Calculations on the reaction SiH3* → SiH2* + H* (decomposition of an adsorbed fragment; the group's H moves to a surface P atom that is three or more bonds from its site, and its Si atom bonds to a surface In atom that is two bonds from its site) at two bonded surface atoms (In-SiH3 and P-H) on otherwise clean InP(110) (1.47 nm² cell) with RPBE//r²SCAN+rVV10 (remark: not checked against measurements) yield a reaction energy of 0.66 eV and a reaction energy to the product at the most stable site found of 0.40 eV. With r²SCAN+rVV10, we obtain for the reaction Si-Si + HBr → Si-Br + H-Si of one molecule with one Si-Si bond in a-Si:H with 10 at.% H (H12Si108 model) (at one 2.43 Å bond picked for a low transition state, with the attacked Si bonded to 4 Si, and the leaving Si to 4 Si at angles of 94°, 104° and 126° to the bond, at the transition state) (remark: a learned potential made the glass) an imaginary vibrational frequency with the remaining glass atoms frozen of 635 1/cm, a Si–Si distance between the attacked center and the leaving atom of 2.67 Å, a Si–Br_mol distance at the attacked Si of 3.14 Å, a distance between the Br of the molecule and the transferred H of 1.92 Å and a separation between the departing silicon and the hydrogen being transferred of 1.85 Å. With TASK on r²SCAN geometries, we obtain for BAs:Te (F-43m, [Te] = 1.1×10²¹ cm⁻³, 3.12% of the As sublattice) (without spin-orbit coupling, periodic arrangement of neutral dopant atoms, undoped bulk r2SCAN cell dimensions) (remark: not checked against measurements) a height of the Fermi level above the conduction band bottom in the undoped crystal with the same free-electron density and a uniform neutralising background of 0.313 eV. With HSE06 on r²SCAN geometries, we obtain for a Zn atom (neighbours O at 1.90 and 1.93 Å; nearest metal Zn at 2.74 Å; 2.34 Å from the defect) with the most spin in its sphere at an O vacancy holding one H (charge 0; as H on metal; the missing O was bonded to 1 In and 3 Zn; nearest metals Zn at 1.8 Å, Zn at 1.9 Å, In at 2.1 Å, Zn at 2.3 Å and Zn at 3.4 Å) in amorphous InGaZnO4 of low density (4.75 g/cm³) (remark: not checked against measurements; a learned potential made the glass; the isotropic part lacks core polarization; this form is never the stable one in HSE06) an isotropic value of the ⁶⁷Zn hyperfine A tensor of 385 MHz, a ⁶⁷Zn HFC tensor principal value of least magnitude of 372 MHz, a zinc-67 principal hyperfine parameter A of intermediate magnitude of 378 MHz and a largest-magnitude ⁶⁷Zn A-tensor principal component of 406 MHz. With rev-vdW-DF2, we obtain for H2 on Al/Sc-terminated Al3Sc(111) in the presence of preadsorbed iodine (6.0 × 10¹⁴ atoms/cm²) (supercell area of 1.16 nm²) a net QTAIM charge on the adsorbate of -0.01 e, an adsorbate-induced work function change of 0.00 eV and a harmonic ν_max of the adsorbate of 4276 1/cm. Calculations on the etch reaction CrF3(s) + 2 CH4(g) → CrF(CH3)2(g) + 2 HF(g) of bulk CrF3 (space group R-3c) with r²SCAN+rVV10 yield an overall energy of reaction per atom etched of 6.91 eV. Calculations on a substrate-free ZrO2 film 6 cation layers thick, cut parallel to the (001) plane of the monoclinic P21/c crystal (2 Dy_Zr and 1 V_O in a bare 2×1 cell of 54 Å², dopants in the first subsurface cation layer) with r²SCAN+rVV10 (remark: not checked against measurements; includes a lasting rearrangement of the host) yield an average bond-vector change from doping in cation layer 1, counting from the doped side of 0.74 Å, an average bond-vector change from doping in cation layer 2, counting from the doped side of 0.43 Å, an average bond-vector change from doping in cation layer 3, counting from the doped side of 0.06 Å, an average bond-vector change from doping in cation layer 4, counting from the doped side of 0.03 Å, an average bond-vector change from doping in cation layer 5, counting from the doped side of 0.01 Å and an average bond-vector change from doping in cation layer 6, counting from the doped side of 0.01 Å. With r2SCAN, we obtain for interstitial O (O(i)) diffusion in tetragonal TiTaN2 (space group I41/amd, #141) (on the way O takes a site of N and pushes that atom out, at the highest saddle for diffusion in three dimensions, O next to 2 Ti and 2 Ta and 2 N, host N displaced off the lattice sites) (remark: the real crystal is probably full of vacancies, unlike this ideal one; rough, from a coarse k-mesh) a trace of the relaxation volume tensor of 15.0 Å³. Calculations on the reaction Ge-Se + HCl → Ge-Cl + H-Se of one molecule with one Ge-Se bond in glassy GeSe2 (product of attack on a representative 2.36 Å Ge–Se bond, attacked Ge initially coordinated by 4 Se, leaving Se by 2 Ge at 102° to that bond) with r²SCAN+rVV10 (remark: a learned potential made the glass) yield a leaving-group distance d(Ge–Se_lg) at the attacked Ge of 3.09 Å, a Ge–Cl_mol distance at the attacked Ge of 2.18 Å, a distance between the Cl of the molecule and the transferred H of 4.55 Å and a separation between the departing selenium and the hydrogen being transferred of 1.48 Å. With r²SCAN on HSE06 geometries, we obtain for Tc on Al's site in α-Al2O3 (space group R-3c) (charge +1, spin 3/2, about C3 symmetry) a spin population summed over all Al atoms of 0.05 electrons, a spin population summed over all O atoms of 0.62 electrons and a spin population summed over all Tc atoms of 2.33 electrons. Calculations on the N–Fe complex (N(O)–Fe(Ga)) in monoclinic Ga2O3 (charge +1, spin 5/2, on the Ga site with 6 O at a mean 2.00 Å and the O site with 3 Ga at a mean 1.87 Å, about Cs symmetry, nucleus: Ga with 3 O at 1.83 to 1.86 Å and 1 N at 1.96 Å, 3.39 Å from the atom with the most spin, mean of 2 alike) with r²SCAN on HSE06 geometries yield a nuclear quadrupole coupling constant (NQCC) of gallium-69 of -20.4 MHz and a spin density integrated over the atom's Voronoi cell of 0.005 electrons. With binary-encounter-Bethe (BEB) theory on Hartree-Fock orbitals with an ωB97M-V threshold, we obtain for gaseous SbCl3(NMe3) (name: trichloro(trimethylamine)antimony) (remark: not checked against measurements) an electron-impact total ionization cross section (TICS) at 70 eV of 23.3 Å², an electron-impact total ionization cross section (TICS) at 100 eV of 22.5 Å², an electron-impact total ionization cross section (TICS) at 200 eV of 17.5 Å², an electron-impact total ionization cross section (TICS) at 500 eV of 10.1 Å² and an electron-impact total ionization cross section (TICS) at 1000 eV of 6.08 Å². Calculations on CH2C(CH)N on the Al/Cu-terminated η2-CuAl(001) surface, with a the longest and b the shortest cell axis with rev-vdW-DF2 (remark: the surface itself rearranges) yield a smallest bond length between C of the adsorbate and Al of the surface of 1.99 Å, a smallest bond length between C of the adsorbate and Cu of the surface of 2.04 Å, a smallest bond length between N of the adsorbate and Al of the surface of 1.87 Å, a maximum C-H bond length within the adsorbate of 1.10 Å, a maximum C-C bond length within the adsorbate of 1.47 Å and a carbon–nitrogen bond length in the adsorbate of 1.35 Å. Calculations on a gas-phase ligand-exchange intermediate (reactants In(CH3)Cl2 + Al(CH3)3, products In(CH3)2Cl + Al(CH3)2Cl) (2S+1 = 1, both reactant-side and product-side bonds present) with PW6B95-D3(BJ)//ωB97X-D3(BJ) (remark: not checked against measurements) yield a 298 K enthalpy referenced to the isolated reactants of -95.1 kJ mol⁻¹. Calculations on 5-layer WSe2 stacked as AbA BcB CaC AbA BaB (anion sites upper case, cation sites lower case) (stacking listed bottom to top, anions in uppercase) with rev-vdW-DF2 (remark: not checked against measurements; sensitive to the choice of valence shells) yield an interlayer binding energy per interface of 22.64 meV/Å². With r2SCAN, we obtain for interstitial O (O(i)) diffusion in trigonal W2C (space group P-31m, #162) (highest-energy transition state of (001) in-plane migration, O with 6 W and 2 C neighbors) a partial charge on oxygen from Bader analysis of -1.26 e and a volume of the O atom's Bader basin of 8.3 Å³. With r²SCAN with semicore states, we obtain for a Ga atom (bonded to 4 O at 1.80 to 1.86 Å) (the higher in coupling of 2 such) in amorphous oxide with a metal composition of In:Ga:Zn = 1:3:2 (pristine, quenched model 6) (remark: such values missed their lab check; a learned potential made the glass) a C_Q (e²qQ/h) of ⁷¹Ga of 8.1 MHz. With LAK on r²SCAN geometries, we obtain for an In atom (bonded to 6 O; to 5 O without the defect; 2.31 Å from the defect) at interstitial H (charge -1; as a hydroxyl; nearest metals In at 2.3 Å, Zn at 2.4 Å, In at 2.5 Å, In at 2.7 Å and In at 2.9 Å) in amorphous oxide with a metal composition of In:Ga:Zn = 10:1:1 (remark: such values missed their lab check, which had only other elements; a learned potential made the glass; it may ionize in a larger cell; metals trap two of the electrons, and in HSE06 such forms are almost never as stable as charge +1; includes a lasting rearrangement of the glass) a QCC C_Q for In-115 of 369 MHz. Calculations on N substituting for O near the a-SiO2/a-InGaZnO4 interface (z = 1.3 Å into a-InGaZnO4 (z = 0 at interface 1), bonding neighbors: 1 Ga, 2 In) with r2SCAN (remark: one site in one model; shallow levels aren't counted; includes a wider rearrangement of the stack; a lower state of another sort isn't counted; a more oxidized form may be more stable) yield a preferred charge state for a Fermi level at the valence band top of amorphous InGaZnO4 of 5 e and a thermodynamically stable charge state for EF at the a-InGaZnO4 CBM of -1 e. With LAK + Landauer transport, we obtain for Ag at the grain boundary of a Σ7 (321)[-111] symmetric tilt bicrystal of bcc Mo (occupying Mo lattice sites, 1.08 solutes per nm²) (remark: the same calculation in r2SCAN missed its lab check on pure metals' clean boundaries; may not be converged) an excess specific resistance relative to the clean boundary of 0.064 fΩ m², an AR of 0.866 fΩ m², an average electron reflection coefficient of 49.8 % and a G/A (Landauer) of 0.5751 ×10¹⁵ S/m². With BEEF-vdW on rescaled rev-vdW-DF2 geometries, we obtain for outward diffusion of H at the Ru(10-11) surface (the most weakly bound atom of an adsorbed layer of 15.1 H atoms/nm² (10 per cell), with the others left on the surface, from its most stable site up to 2.15 Å deep to that on the surface) (remark: not checked against measurements; the saddle leads to a state with another adatom moved) an overall ΔE‡ (no ZPE correction) of 0.42 eV. Calculations on the gas-phase ligand-exchange reaction Ti(CH3)F3 + Al(CH3)3 → Ti(CH3)2F2 + Al(CH3)2F with PW6B95-D3(BJ)//ωB97X-D3(BJ) (remark: not checked against measurements) yield a heat of reaction ΔH at 298 K of 4.8 kJ mol⁻¹. Calculations on the post-reactive complex for Ta(CH3)2Br3 + Al(CH3)3 → Ta(CH3)3Br2 + Al(CH3)2Br (ligand exchange, gas phase) (multiplicity: singlet) with PW6B95-D3(BJ)//ωB97X-D3(BJ) (remark: not checked against measurements) yield a 298 K enthalpy referenced to the isolated reactants of -73.6 kJ mol⁻¹. Calculations on H2O* + F* -> HF* + OH* on Rh (100) with harmonic transition-state theory on RPBE//rev-vdW-DF2 (remark: no saddle was found on the path) yield a log10(k_rev/s⁻¹) at 300 °C, per site at unit coverages of 12.9. With r²SCAN ΔSCF on r²SCAN+rVV10 geometries, we obtain for a surface O atom (bonded to H and 3 Hf; donating an H bond to Cl; 2.5 Å below the adsorbate-free surface's top heavy atom) beside intact adsorbed SiMeCl3 on a-HfO2 functionalized with OH at 6.7 groups/nm² (adsorbed at a surface density of 0.84 × 10¹⁴ per cm²) (remark: its lab check passed, but had no case like this; one small patch, and a learned potential made the glass; at best metastable, as a reacted form is lower; a bond of the surface opens) a BE(O 1s) relative to E_vac of the surface prior to adsorption (single-line experimental calibration) of 536.76 eV, an O 1s BE shift from the substrate signal of 2.41 eV, an O 1s core-level shift excluding final-state screening, relative to the same line of the substrate of 1.59 eV and a relaxation contribution to the O 1s chemical shift with respect to the substrate peak of 0.82 eV. With rev-vdW-DF2//r²SCAN+rVV10, we obtain for the etch step (*Ge)3GeF + H2O(g) + H2O(g) → (*Ge)3Ge(OH) + HF(g) + H2O(g) (H2O replacing F, with a second H2O as the proton's relay) on Ge(111) capped by a monolayer of F, one on each topmost Ge (1.25 nm² supercell) (remark: r2SCAN+rVV10 missed its lab check on barriers) an intrinsic barrier from the adsorbed state of 0.16 eV, a transition state energy with respect to the separated reactants of -0.99 eV, a backward barrier from the adsorbed product state of 0.05 eV and a maximum energy climb along the path through desorption, from any state to a later one of 1.27 eV. Calculations on Si-N bond cleavage in Si(OH)3-N(SiH3)2 (silicon nitride cluster model) by H2O2 in water, O-O bond of H2O2 retained (3 added explicit waters, c(etchant) = 1 mol/L, along the associative path) with B3LYP-D4/C-PCM (remark: this method missed its lab check; ωB97M-V's Si-N barriers are far below those from measured etch rates) yield a Gibbs free energy increase at 25 °C between the two points that define the ωB97M-V barrier of 107.3 kJ mol⁻¹. With rev-vdW-DF2, we obtain for an adsorbed Sb monomer on clean TaN(100) (cubic, distorted) (remark: the same calculation in r2SCAN+rVV10 missed its lab check on barriers; a lower route may have been missed; a soft, vacancy-free slab, unlike the real crystal) an adatom migration barrier for hopping in the most favorable direction of 0.395 eV and an adatom migration barrier for hopping in the second most favorable direction of 0.515 eV. With DD-r²SCAN, we obtain for Si-site Ru (Ru(Si)) in 4H-SiC (space group P63mc, #186) (h configuration on the Si sublattice, M(q = 0) = 0 μ_B, M(q = -1) = 1 μ_B) (remark: such values missed their lab check) a reorganisation energy λ for q = 0, starting at the q = -1 equilibrium geometry of 0.30 eV, a S (q = 0, from the q = -1 geometry) of 3.6, an effective phonon energy ħΩ in charge state 0, along the 0/-1 configuration coordinate of 74 meV, a reorganisation energy λ for q = -1, starting at the q = 0 equilibrium geometry of 0.29 eV, a S (q = -1, from the q = 0 geometry) of 3.6 and an effective phonon energy ħΩ in charge state -1, along the 0/-1 configuration coordinate of 73 meV. Calculations on cleavage of CoCl2* into CoCl* and Cl* on CoAl(110) with Al/Co termination and 6.6 preadsorbed Cl per nm² (supercell area of 0.91 nm²) with rev-vdW-DF2 (remark: this method missed its lab check on clean surfaces' barriers; the saddle has no imaginary mode on a rigid slab) yield an Ea from the adsorbed reactant of 0.58 eV, a reverse barrier height, Eb,rev, from products at infinite separation on the surface of 0.35 eV and an ETS − E(gas-phase reactant) of -1.45 eV. With LAK with a full core hole on r²SCAN geometries, we obtain for an O atom (neighbours In at 2.08 Å (which has 6 O), In at 2.09 Å (5 O), In at 2.12 Å (6 O), In at 2.53 Å (7 O)) in amorphous In-Zn oxide (In:Zn = 5:1) (defect-free, quenched sample 6, 1 eV broadening, energy scale calibrated to ZnO's measured peak) (remark: not checked against measurements; a learned potential made the glass) an O K-edge σ_abs at peak 1 of 2 of 0.87 Mb and an O K-edge absorption cross section at the 2nd of 2 peaks of 0.77 Mb. Calculations on the reaction Ni(Me-amd)2* + H* → Ni(Me-amd)* + HMe-amd* on Ni/Si-terminated NiSi(010) (axes b < a < c) (HMe-amd: N,N'-dimethylacetamidine, Me-amd: N,N'-dimethylacetamidinate) with rev-vdW-DF2 (remark: this method puts whole depositions too far uphill; the surface itself rearranges) yield a ΔrE for separately adsorbed species of -0.80 eV.